Calculated properties

- rhombohedral CsAg₂F₆ (R3̄): r2SCAN+SOC valence spin splitting 0.00 meV, valence spin splitting coefficient α 0.00 eV Å, conduction spin splitting 0.00 meV, conduction spin splitting coefficient α 0.00 eV Å